Computed values

rev-vdW-DF2 predicts that (CH3)3CNH2(ads) → CH3C(CH2)(CH3)NH2(ads) + H(ads) on Mo(110) at a Cl precoverage of 8.0 nm⁻² (A = 1.12 nm²) (remark: this method missed its lab check on clean surfaces' barriers; the barrier may be too high, as the path starts above the reactants' lowest state) has an Ea,app (from the gas-phase reactant) of 0.97 eV and a change in apparent activation energy relative to the clean surface, both measured from the gas phase of 1.68 eV.

RPBE//rev-vdW-DF2 gives decomposition of adsorbed IrCl(CO)3 to adsorbed IrCl(CO)2 and adsorbed CO on Ir(111) with 15.5 preadsorbed Zn atoms per nm² (A = 1.03 nm²) (remark: the barrier may be too high, as the path starts above the reactants' lowest state; the path may rise further; only an estimate, as no saddle converged; further bonds break past the saddle) an Ea,app (from the gas-phase reactant) of 0.73 eV.

RPBE//rev-vdW-DF2 predicts that the reaction Ru(acac)3* → Ru(acac)2* + acac* on Ru(0001) precovered with 13.2 Al per nm² (1.59 nm² cell, acac: acetylacetonate) (remark: the surface itself rearranges; the search may have missed a lower arrangement of the layer; DFT didn't follow the whole path) has an Ea,app (from the gas-phase reactant) of 1.40 eV.

optB88-vdW//rev-vdW-DF2 predicts that the conversion of adsorbed Rh(acac)3 into adsorbed Rh(acac)2 plus adsorbed acac on Rh(111) covered beforehand with 1.3 acac per nm² (1.57 nm² cell, acac: acetylacetonate) (remark: the same calculation in rev-vdW-DF2 missed its lab check on clean surfaces' barriers; any barrier to entering the layer is left out; DFT didn't follow the whole path; further bonds break past the saddle) has an Ea,app (from the gas-phase reactant) of -0.20 eV.